compound  space group  theory  result
KCd4P3  R-3m, No. 166  r²SCAN  electron DOS effective mass 0.10 m0; effective DOS N_c (T = 300 K) 8.2e+17 cm^-3; gap to the next-higher conduction band 0.75 eV; hole effective mass 0.48 m0; density of states effective mass of holes 0.96 m0; effective density of states in the valence band at room temperature 2.4e+19 cm^-3
ordered ZnSnSb1.5As0.5  C2, No. 5  r2SCAN+rVV10  electron DOS effective mass 0.024 m0; effective DOS N_c (T = 300 K) 9.4e+16 cm^-3; gap to the next-higher conduction band 0.73 eV; hole effective mass 0.24 m0; density of states effective mass of holes 0.48 m0; effective density of states in the valence band at room temperature 8.4e+18 cm^-3
Mn2SnF8  C2/m  r2SCAN+U  electron DOS effective mass 0.58 m0; effective DOS N_c (T = 300 K) 1.1e+19 cm^-3; energy of the next same-spin conduction band above the lowest conduction band 1.59 eV; hole effective mass 7.3 m0; density of states effective mass of holes 8.5 m0; effective density of states in the valence band at room temperature 6.2e+20 cm^-3
tetragonal CsPb2Br5  I4/mcm  r2SCAN+rVV10  electron DOS effective mass 1.0 m0; effective DOS N_c (T = 300 K) 2.7e+19 cm^-3; gap to the next-higher conduction band 0.27 eV; hole effective mass 2.2 m0; density of states effective mass of holes 6.5 m0; effective density of states in the valence band at room temperature 4.1e+20 cm^-3
rock-salt CsF  Fm-3m  r²SCAN  electron DOS effective mass 0.48 m0; effective DOS N_c (T = 300 K) 8.3e+18 cm^-3; gap to the next-higher conduction band 2.22 eV; hole effective mass 2.1 m0; density of states effective mass of holes 7.9 m0; effective density of states in the valence band at room temperature 5.5e+20 cm^-3
Ag3VO4 (silver orthovanadate)  P-43n, No. 218  r²SCAN  electron DOS effective mass 1.4 m0; effective DOS N_c (T = 300 K) 4.1e+19 cm^-3; gap to the next-higher conduction band 0.52 eV; hole effective mass 1.7 m0; density of states effective mass of holes 3.4 m0; effective density of states in the valence band at room temperature 1.6e+20 cm^-3
Ca2CoSbO6  P2_1/c, No. 14  r2SCAN+U  electron DOS effective mass 13 m0; effective DOS N_c (T = 300 K) 1.2e+21 cm^-3; energy of the next same-spin conduction band above the lowest conduction band 0.00 eV; hole effective mass 1.6 m0; density of states effective mass of holes 2.7 m0; effective density of states in the valence band at room temperature 1.1e+20 cm^-3
AlSiO3(OH)  P21/c  r²SCAN  electron DOS effective mass 0.42 m0; effective DOS N_c (T = 300 K) 6.9e+18 cm^-3; gap to the next-higher conduction band 2.28 eV; hole effective mass 2.6 m0; density of states effective mass of holes 3.5 m0; effective density of states in the valence band at room temperature 1.6e+20 cm^-3
C13H16N4O3  P-1  r2SCAN+rVV10  electron DOS effective mass 6.0 m0; effective DOS N_c (T = 300 K) 3.7e+20 cm^-3; gap to the next-higher conduction band 0.18 eV; hole effective mass 27 m0; density of states effective mass of holes 12 m0; effective density of states in the valence band at room temperature 1e+21 cm^-3
calcite-type ferric borate  R-3c, No. 167  r2SCAN+U  electron DOS effective mass 31 m0; effective DOS N_c (T = 300 K) 4.3e+21 cm^-3; energy of the next same-spin conduction band above the lowest conduction band 0.01 eV; hole effective mass 1.3 m0; density of states effective mass of holes 3.1 m0; effective density of states in the valence band at room temperature 1.4e+20 cm^-3
CuCoZrS4  Imma, No. 74  r²SCAN  electron DOS effective mass 1.9 m0; effective DOS N_c (T = 300 K) 6.7e+19 cm^-3; gap to the next-higher conduction band 0.00 eV; hole effective mass 0.93 m0; density of states effective mass of holes 2.0 m0; effective density of states in the valence band at room temperature 7.3e+19 cm^-3
Ba2P6O17  P21  r²SCAN  electron DOS effective mass 0.53 m0; effective DOS N_c (T = 300 K) 9.6e+18 cm^-3; gap to the next-higher conduction band 0.70 eV; hole effective mass 41 m0; density of states effective mass of holes 15 m0; effective density of states in the valence band at room temperature 1.5e+21 cm^-3
PaTiO4Cl  C2/m, No. 12  r²SCAN  electron DOS effective mass 3.7 m0; effective DOS N_c (T = 300 K) 1.8e+20 cm^-3; gap to the next-higher conduction band 0.04 eV; hole effective mass 2.1 m0; density of states effective mass of holes 6.4 m0; effective density of states in the valence band at room temperature 4.1e+20 cm^-3
BaSrReN3  P6_3/mmc, No. 194  r²SCAN  electron DOS effective mass 2.6 m0; effective DOS N_c (T = 300 K) 1.1e+20 cm^-3; gap to the next-higher conduction band 0.00 eV; hole effective mass 1.2 m0; density of states effective mass of holes 9.2 m0; effective density of states in the valence band at room temperature 7e+20 cm^-3
NH4NaMnP2O7·3H2O  Cc  r2SCAN+U  electron DOS effective mass 0.50 m0; effective DOS N_c (T = 300 K) 9e+18 cm^-3; energy of the next same-spin conduction band above the lowest conduction band 1.08 eV; hole effective mass 25 m0; density of states effective mass of holes 15 m0; effective density of states in the valence band at room temperature 1.5e+21 cm^-3
C10H7ClN4O7  P-1, No. 2  r2SCAN+rVV10  electron DOS effective mass 13 m0; effective DOS N_c (T = 300 K) 1.1e+21 cm^-3; gap to the next-higher conduction band 0.08 eV; hole effective mass 18 m0; density of states effective mass of holes 9.4 m0; effective density of states in the valence band at room temperature 7.2e+20 cm^-3
CsLuF4  Cmcm, No. 63  r²SCAN  electron DOS effective mass 0.54 m0; effective DOS N_c (T = 300 K) 1e+19 cm^-3; gap to the next-higher conduction band 1.49 eV; hole effective mass 40 m0; density of states effective mass of holes 27 m0; effective density of states in the valence band at room temperature 3.5e+21 cm^-3
GdPuBr6  C2, No. 5  r2SCAN+rVV10  electron DOS effective mass 15 m0; effective DOS N_c (T = 300 K) 1.5e+21 cm^-3; energy of the next same-spin conduction band above the lowest conduction band 0.02 eV; energy separation to the opposite-spin conduction band minimum 1.44 eV; density of states effective mass of holes 21 m0; effective density of states in the valence band at room temperature 2.4e+21 cm^-3
BiMgFeO5  P2_1/c, No. 14  r2SCAN+U  electron DOS effective mass 0.55 m0; effective DOS N_c (T = 300 K) 1e+19 cm^-3; energy of the next same-spin conduction band above the lowest conduction band 0.60 eV; hole effective mass 8.9 m0; density of states effective mass of holes 7.2 m0; effective density of states in the valence band at room temperature 4.9e+20 cm^-3
BaAgScF6  P-31c, No. 163  r²SCAN  electron DOS effective mass 0.65 m0; effective DOS N_c (T = 300 K) 1.3e+19 cm^-3; gap to the next-higher conduction band 0.79 eV; density of states effective mass of holes 42 m0; effective density of states in the valence band at room temperature 6.8e+21 cm^-3; ΔE(VB1–VB2) 0.00 eV
Cs2(AsF6)F2  C2/m, No. 12  r²SCAN  electron DOS effective mass 20 m0; effective DOS N_c (T = 300 K) 2.2e+21 cm^-3; energy of the next same-spin conduction band above the lowest conduction band 2.94 eV; energy separation to the opposite-spin conduction band minimum 2.94 eV; density of states effective mass of holes 23 m0; effective density of states in the valence band at room temperature 2.7e+21 cm^-3
RaSrAl4O8  Imm2, No. 44  r²SCAN  electron DOS effective mass 0.39 m0; effective DOS N_c (T = 300 K) 6.2e+18 cm^-3; gap to the next-higher conduction band 2.56 eV; hole effective mass 5.9 m0; density of states effective mass of holes 11 m0; effective density of states in the valence band at room temperature 8.6e+20 cm^-3
Rb5CuO2(CO3)  Pmm2, No. 25  r²SCAN  electron DOS effective mass 0.87 m0; effective DOS N_c (T = 300 K) 2e+19 cm^-3; gap to the next-higher conduction band 1.11 eV; hole effective mass 3.3 m0; density of states effective mass of holes 6.4 m0; effective density of states in the valence band at room temperature 4e+20 cm^-3
Bi2Sn2Te2S3  P-3m1, No. 164  r2SCAN+rVV10  electron DOS effective mass 0.13 m0; effective DOS N_c (T = 300 K) 1.2e+18 cm^-3; gap to the next-higher conduction band 0.87 eV; hole effective mass 0.20 m0; density of states effective mass of holes 0.20 m0; effective density of states in the valence band at room temperature 2.2e+18 cm^-3
groutite (manganese(III) oxyhydroxide)  -  r2SCAN+U  electron DOS effective mass 5.2 m0; effective DOS N_c (T = 300 K) 2.9e+20 cm^-3; energy of the next same-spin conduction band above the lowest conduction band 0.00 eV; hole effective mass 4.5 m0; density of states effective mass of holes 5.3 m0; effective density of states in the valence band at room temperature 3e+20 cm^-3
KLaAg2Sb2  P-3m1, No. 164  r2SCAN+rVV10  electron DOS effective mass 1.6 m0; effective DOS N_c (T = 300 K) 4.9e+19 cm^-3; gap to the next-higher conduction band 1.18 eV; hole effective mass 0.18 m0; density of states effective mass of holes 0.49 m0; effective density of states in the valence band at room temperature 8.7e+18 cm^-3
AgMg2GaS4  I-42m, No. 121  r²SCAN  electron DOS effective mass 0.25 m0; effective DOS N_c (T = 300 K) 3.1e+18 cm^-3; gap to the next-higher conduction band 0.90 eV; hole effective mass 2.9 m0; density of states effective mass of holes 6.8 m0; effective density of states in the valence band at room temperature 4.5e+20 cm^-3
double perovskite Ca2FeTaO6  -  r2SCAN+U  electron DOS effective mass 5.0 m0; effective DOS N_c (T = 300 K) 2.8e+20 cm^-3; energy of the next same-spin conduction band above the lowest conduction band 0.00 eV; hole effective mass 3.6 m0; density of states effective mass of holes 3.9 m0; effective density of states in the valence band at room temperature 1.9e+20 cm^-3
LaInOSe2  Aem2, No. 39  r²SCAN  electron DOS effective mass 1.5 m0; effective DOS N_c (T = 300 K) 4.6e+19 cm^-3; gap to the next-higher conduction band 0.17 eV; hole effective mass 1.3 m0; density of states effective mass of holes 2.3 m0; effective density of states in the valence band at room temperature 8.9e+19 cm^-3
KAg2PuCl6  R-3  r2SCAN+rVV10  electron DOS effective mass 17 m0; effective DOS N_c (T = 300 K) 1.8e+21 cm^-3; energy of the next same-spin conduction band above the lowest conduction band 0.00 eV; energy separation to the opposite-spin conduction band minimum 1.46 eV; density of states effective mass of holes 22 m0; effective density of states in the valence band at room temperature 2.6e+21 cm^-3
C29H28O4  I-4, No. 82  r2SCAN+rVV10  electron DOS effective mass 9.4 m0; effective DOS N_c (T = 300 K) 7.2e+20 cm^-3; gap to the next-higher conduction band 0.16 eV; hole effective mass 14 m0; density of states effective mass of holes 13 m0; effective density of states in the valence band at room temperature 1.2e+21 cm^-3
BaTeSe3  P2_1/m, No. 11  r2SCAN+rVV10  electron DOS effective mass 0.43 m0; effective DOS N_c (T = 300 K) 7e+18 cm^-3; gap to the next-higher conduction band 0.40 eV; hole effective mass 0.67 m0; density of states effective mass of holes 1.3 m0; effective density of states in the valence band at room temperature 3.9e+19 cm^-3